DFT results

Formula & System & Theory & Average In-As bond length to the surface before the kick [angstrom] & Initial Bader charge of the In recoil atom [e] & avg. Bader charge (bonded As neighbors, pre-kick) [e] \\
\hline
clean (110) surface of In$_{0.5}$Ga$_{0.5}$As & recoil ejection of In from the surface, kick 50° from the outward normal at a random open azimuth to the In atom, which has 3 In-As bonds to the surface and lies 0.71 Å below the highest atom, 1.46 nm² cell at 0 K & r2SCAN & 2.60 & 0.72 & -0.68 \\